First-principles data

## TiWN2 (titanium tungsten nitride) (P4/mmm)
LAK results
remark: doubtful
average Fermi velocity: 6.458 10⁵ m/s

## L12 Pt3Ag (Pm-3m)
rVV10 results
remark: doubtful
average Fermi velocity: 3.667 10⁵ m/s

## BiSb (Fm-3m)
RPBE results
average Fermi velocity: 7.296 10⁵ m/s

## Ni-Cu-Sn-Bi compound NiCuSnBi (P3m1)
rSCAN results
remark: doubtful
average Fermi velocity: 8.186 10⁵ m/s

## CuF (P63/mmc)
DFT (r2SCAN) results
average Fermi velocity: 1.528 10⁵ m/s

## TaN (tantalum nitride) (P63mc)
WC results
remark: doubtful
average Fermi velocity: 2.769 10⁵ m/s

## Ag (Fm-3m)
DFT (LDA) results
remark: doubtful
average Fermi velocity: 14.36 10⁵ m/s

## MoSiC2 (P3m1), +3% equibiaxial strain in (10-10), other strain components zero
DFT-PBEsol results
average Fermi velocity: 3.479 10⁵ m/s
energy difference ΔE with respect to the unstrained lattice: 32.93 meV/atom
average of the two in-plane principal stresses (tension taken as positive): 14.33 GPa

## Al-Sn compound AlSn (P-6m2), -4.5% strain applied along the [0001] axis
DFT (LDA) results
remark: doubtful
average Fermi velocity: 12.03 10⁵ m/s
energy difference ΔE with respect to the unstrained lattice: 18.17 meV/atom

## Janus MoSSe (P3m1), on the lattice of GeSSe
DFT (LDA) results
average Fermi velocity: 2.205 10⁵ m/s

## Hg2AsCl (P3m1)
LAK results
remark: doubtful
average Fermi velocity: 3.193 10⁵ m/s

## SbSe3 (P4/mmm), +1.8% [001]/[100] shear strain
DFT-PBE results
remark: doubtful
average Fermi velocity: 10.52 10⁵ m/s